DFT results

crystal & space group & system & functional & remark & result & experiment \\
\hline
AlNiO$_3$ & R3c & in the TiNiO$_3$ lattice & MACE-MPA-0 (machine-learned potential) & - & G$_{Hill}$ 41.17 GPa; Hill Young's modulus E$_H$ 109.4 GPa; C$_{11}$ 191.0 GPa; C$_{12}$ 103.5 GPa; C$_{13}$ 39.39 GPa; C$_{33}$ 213.5 GPa & - \\
InAl$_2$B$_2$BiSb$_4$ & Imm2 & - & MACE-MPA-0 (machine-learned potential) & - & G$_{Hill}$ 18.72 GPa; Hill Young's modulus E$_H$ 50.32 GPa; Poisson's ratio (Voigt–Reuss–Hill average) 0.344; polycrystalline longitudinal elastic wave velocity v$_l$ 3.720 km s⁻¹; polycrystalline shear wave velocity 1.814 km s⁻¹; elastic Debye temperature θ$_D$ 205.2 K & - \\
B2 NiTi & - & at 16 GPa & EAM (force field) & - & G$_{Hill}$ 51.95 GPa; Hill Young's modulus E$_H$ 142.6 GPa; C$_{11}$ 201.5 GPa; C$_{12}$ 178.3 GPa; C$_{44}$ 123.1 GPa; Poisson's ratio (Voigt–Reuss–Hill average) 0.372 & NiTi (B2, Pm-3m) at ambient pressure: C11 180 GPa, C12 150 GPa, C44 40 GPa; NiTi (austenite, Pm-3m) at ambient pressure: Young's modulus 83 GPa (approximate), Poisson's ratio 0.33 (typical value for wire); NiTi (phase not stated) at ambient pressure: shear modulus 27 GPa (parent (austenite) phase) \\
Pt$_3$CuAl$_3$ & R3m & - & EAM (force field) & doubtful: it relaxed to a cell whose proportions differ from the given one's by over 8% & G$_{Hill}$ 46.54 GPa; Hill Young's modulus E$_H$ 126.2 GPa; C$_{11}$ 233.8 GPa; C$_{12}$ 127.7 GPa; C$_{13}$ 102.9 GPa; C$_{33}$ 189.8 GPa & - \\
HgZn$_3$Se$_2$Te$_2$ & Pmm2 & - & Stillinger-Weber (force field) & - & G$_{Hill}$ 22.27 GPa; Hill Young's modulus E$_H$ 59.42 GPa; Poisson's ratio (Voigt–Reuss–Hill average) 0.334; polycrystalline longitudinal elastic wave velocity v$_l$ 3.770 km s⁻¹; polycrystalline shear wave velocity 1.881 km s⁻¹; elastic Debye temperature θ$_D$ 210.2 K & - \\
Zn$_3$Sn$_3$Se$_2$Te$_4$ & C2/m & - & PET-MAD-S 1.6 (machine-learned potential) & doubtful: it relaxed to a cell whose proportions differ from the given one's by over 8% & G$_{Hill}$ 16.41 GPa; Hill Young's modulus E$_H$ 41.67 GPa; Poisson's ratio (Voigt–Reuss–Hill average) 0.270; polycrystalline longitudinal elastic wave velocity v$_l$ 2.915 km s⁻¹; polycrystalline shear wave velocity 1.637 km s⁻¹; elastic Debye temperature θ$_D$ 179.5 K & - \\
CdTa2O6 & C2/m & - & MACE-MPA-0 (machine-learned potential) & - & G$_{Hill}$ 45.22 GPa; Hill Young's modulus E$_H$ 118.3 GPa; Poisson's ratio (Voigt–Reuss–Hill average) 0.308; polycrystalline longitudinal elastic wave velocity v$_l$ 4.649 km s⁻¹; polycrystalline shear wave velocity 2.447 km s⁻¹; elastic Debye temperature θ$_D$ 338.6 K & - \\
Na$_3$Ca$_3$Sb$_2$Bi & P-62m & in the Na$_3$Sr$_3$Sb$_2$Bi lattice & PET-OMat-S (machine-learned potential) & - & G$_{Hill}$ 15.44 GPa; Hill Young's modulus E$_H$ 36.35 GPa; C$_{11}$ 37.74 GPa; C$_{12}$ 9.23 GPa; C$_{13}$ 7.03 GPa; C$_{33}$ 47.24 GPa & - \\
CdHg2Zn2Se5 & R3m & - & MACE-MPA-0+D3(BJ) (machine-learned potential) & - & G$_{Hill}$ 14.07 GPa; Hill Young's modulus E$_H$ 38.68 GPa; C$_{11}$ 68.60 GPa; C$_{12}$ 42.16 GPa; C$_{13}$ 36.29 GPa; C$_{33}$ 96.97 GPa & - \\
PdCu$_4$Ni$_2$ & P-1 & - & EAM (force field) & - & G$_{Hill}$ 46.60 GPa; Hill Young's modulus E$_H$ 124.2 GPa; Poisson's ratio (Voigt–Reuss–Hill average) 0.332; polycrystalline longitudinal elastic wave velocity v$_l$ 4.444 km s⁻¹; polycrystalline shear wave velocity 2.227 km s⁻¹; elastic Debye temperature θ$_D$ 324.2 K & - \\
V$_4$Nb$_3$ & R-3m & - & MACE-MPA-0 (machine-learned potential) & doubtful: it relaxed to a cell whose proportions differ from the given one's by over 8% & G$_{Hill}$ 32.56 GPa; Hill Young's modulus E$_H$ 91.47 GPa; C$_{11}$ 201.0 GPa; C$_{12}$ 121.3 GPa; C$_{13}$ 143.3 GPa; C$_{33}$ 236.5 GPa & - \\
Cd$_4$S$_3$Te & C2/m & - & PET-OMat-S (machine-learned potential) & - & G$_{Hill}$ 25.62 GPa; Hill Young's modulus E$_H$ 66.67 GPa; Poisson's ratio (Voigt–Reuss–Hill average) 0.301; polycrystalline longitudinal elastic wave velocity v$_l$ 3.845 km s⁻¹; polycrystalline shear wave velocity 2.052 km s⁻¹; elastic Debye temperature θ$_D$ 240.1 K & - \\